{"formula": "copper indium silicide CuIn3Si2", "sg": "P-1", "xc": "DFT (r2SCAN)", "mean atomic volume [Å³ per atom]": 21.9}
{"formula": "VPd5", "sg": "P4/nmm", "xc": "DFT (r2SCAN)", "density [g/cm³]": 11.03, "energy relative to the most stable decomposition products [meV per atom]": 9, "cohesion energy [eV/atom]": 4.41, "density of states at the Fermi energy [per eV per atom]": 0.72}
{"formula": "calcite-type SrCO3", "sg": "R-3c", "xc": "DFT (r2SCAN)", "density [g/cm³]": 3.40, "energy relative to the most stable decomposition products [meV per atom]": 53, "cohesion energy [eV/atom]": 6.00, "expt.": "SrCO3 (Pnma): density 3.7 g/cm³ (288 to 298 K)"}
{"formula": "Cr3Fe3Si2B", "sg": "P-62m", "xc": "DFT (r2SCAN)", "shear modulus [GPa]": 110, "elastic modulus [GPa]": 273}
{"formula": "Be7Si2O11", "sg": "C222", "xc": "DFT (r2SCAN)", "net spin moment [μB per atom]": 0.00}
{"formula": "bismuth indium telluride BiIn3Te6", "sg": "P21/c", "xc": "r2SCAN+rVV10", "formation energy [eV/atom]": -0.36}
{"formula": "TiMnSi", "sg": "P-62m", "case": "double counting: fixed, bands: r2scan, kelvin: 600", "xc": "r2SCAN+DMFT at 600 K with a fixed double counting", "percentage of magnetic-ion-derived states at the poorer edge of the DMFT gap Eg, reported as 0 if Eg is zero or set by a wide band [%]": 0.00}
{"formula": "Tl2RaGeTe4", "sg": "P21/c", "xc": "DFT (r2SCAN)", "K0 [GPa]": 16}
{"formula": "FeSbO4", "sg": "Pnc2", "xc": "a study of an altermagnet's splitting in HSE06 (with r2SCAN+U's k-mesh correction)", "remark": "from a coarse k-mesh", "mean altermagnetic spin-splitting energy calculated with the HSE06 hybrid functional [eV]": 0.040}
{"formula": "chalcopyrite-type ZnSnSb2(1 1 4) surface", "xc": "r2SCAN+rVV10", "remark": "may be polar", "surface energy per unit area [J/m²]": 0.73}
{"formula": "Mn2BN", "sg": "P-6m2", "xc": "DFT (r2SCAN)", "direction-averaged CLTE at 300 K (full QHA with r2SCAN) [ppm/K]": 6.4, "degree of cancellation of the positive thermal expansivity contribution by negative-γ phonon modes at T = 300 K (r2SCAN meta-GGA) [%]": 0.00}
{"formula": "AgCu2PO4", "sg": "Cmcm", "xc": "r2SCAN+rVV10", "mean atomic volume [Å³ per atom]": 11.3}
{"formula": "CaPdSn intermetallic", "sg": "Pnma", "xc": "r2SCAN+DMFT at 600 K with a fixed double counting, paramagnetic", "paramagnetic DMFT band gap [eV]": 0.0, "m*/m_band (DMFT)": 1.01, "γ_DMFT per f.u. [mJ/(mol K²)]": 2.3, "largest equal-time local moment ⟨m_z²⟩^(1/2) from dynamical mean-field theory (DMFT) [μB]": 0.59, "largest long-lived local moment along one axis in paramagnetic DMFT [μB]": 0.01}
{"formula": "Au21C10Se10", "sg": "P1", "case": "ISPIN = 1", "xc": "r2SCAN+rVV10", "density [g/cm³]": 11.04, "cohesion energy [eV/atom]": 4.45, "density of states at the Fermi energy [per eV per atom]": 0.185}
{"formula": "LiBa4YIr2O12", "sg": "R-3m", "xc": "DFT (r2SCAN)", "mean atomic volume [Å³ per atom]": 14.1}
{"formula": "NiRhSe4", "sg": "P21/c", "xc": "DFT (r2SCAN)", "K0 [GPa]": 92}